Simulation summary

* o-hafnium(IV) oxide [Pca21, No. 29], Al–F defect pair (Al_Hf–F_O), lowest-energy configuration for each charge state: DD-r²SCAN (remark: not checked against measurements) relaxation volume (charge -2, Fermi level at the valence band top) -2.5 Å³, relaxation volume (charge -2, Fermi level at the conduction band bottom) -6.1 Å³, slope of the formation energy with tensile biaxial strain in the (001) plane (charge -2, Fermi level at the valence band top) -19 meV/%, slope of the formation energy with tensile strain under uniaxial stress along [100] (charge -2, Fermi level at the valence band top) 28 meV/%
* 4H-carborundum, Ni in an interstitial position (Ni_i), lowest-energy configuration for each charge state: HSE06 hybrid DFT (remark: not checked against measurements) relaxation volume (charge 0) 8.3 Å³, slope of the formation energy with tensile biaxial strain in the (001) plane (charge 0) -216 meV/%, slope of the formation energy with tensile strain under uniaxial stress along [100] (charge 0) -86 meV/%
* elemental silicon-I, B–In defect pair (B_Si–In_Si), lowest-energy configuration for each charge state: HSE06 hybrid DFT (remark: the pair may not be bound) relaxation volume (charge -2, Fermi level at the valence band top) -5.9 Å³, relaxation volume (charge -2, Fermi level at the conduction band bottom) -0.2 Å³, slope of the formation energy with tensile biaxial strain in the (001) plane (charge -2, Fermi level at the valence band top) 45 meV/%, slope of the formation energy with tensile strain under uniaxial stress along [110] (charge -2, Fermi level at the valence band top, minimum over orientations) 15 meV/%, slope of the formation energy with tensile strain under uniaxial stress along [110] (charge -2, Fermi level at the valence band top, maximum over orientations) 28 meV/%